Calculated properties

Crystal & Symmetry & Theory & Magnetic moment [μB/atom] \\
\hline
CuPt-ordered In$_{0.5}$Ga$_{0.5}$As & R3m & r2SCAN+rVV10 & 0.00 \\
CsPbSn & I-4 & r2SCAN meta-GGA & 0.00 \\